Calculated properties

- orthorhombic La2AuGe3Si3 (Amm2): PBEsol mean atomic volume 21.0 Å3/atom
- titanium(III) fluoride, nanosheet, -2% in-plane biaxial strain: PBEsol (remark: doubtful: a reported test of magnetic order or of stability may not show what is said of it) net spin moment 0.25 μB per atom